| compound | case | method | remark | result |
|---|---|---|---|---|
| one Xe atom on free-standing graphene with a ten-atom hole (two fused rings) whose 8 rim atoms each carry one H | - | transition-state theory on rev-vdW-DF2 on r2SCAN+rVV10 geometries | not checked against measurements; rough, by a factor of ten or more; no tunnelling | log10 k (through-sheet barrier-crossing rate k in s⁻¹ per opening, from gas at 1 bar, 25 °C) -4.2; log10 k (through-sheet barrier-crossing rate k in s⁻¹ per opening, from gas at 1 bar, 400 °C) 1.5 |
| gas-phase dissociative electron attachment e⁻ + SiHMeCl2 → SiHCl2⁻ + CH3 | - | ωB97M-V//ωB97X-D3(BJ) | not checked against measurements | minimum energy thermochemically required for the reaction at 0 K 1.59 eV |
| Mo(acac)3(ad) → Mo(acac)2(ad) + acac(ad) at the molybdenum (110) surface | acac: acetylacetonate | harmonic transition-state theory on rev-vdW-DF2 | this method missed its lab check on barriers; the barrier may be too low, as DFT didn't follow the whole path; an earlier saddle may be higher | log10 kf(200 °C) in s⁻¹ 2.2; log10 kf(300 °C) in s⁻¹ 4.1; log10 kf(400 °C) in s⁻¹ 5.5; log10(k_rev/s⁻¹) at 300 °C, per site at unit coverages -6.1; base-10 logarithm of the reactive sticking coefficient at 300 °C 0.0 |
| gas-phase dissociation RhCp(C2H4)2⁺ → Rh(C2H4)2⁺ + Cp | - | ωB97M-V//ωB97X-D3(BJ) | not checked against measurements; a ground state's spin is unsure | E_diss at 0 K 3.52 eV |